Computed values

crystal; symmetry; case; functional; mean radial displacement of the defect's first coordination shell (positive outward) [Å]; maximum atomic displacement in the host lattice [Å]
Zr5AlSn2; No. 15; neutral point defect V_Al, 32 atoms/cell; r2SCAN; -0.011; 0.051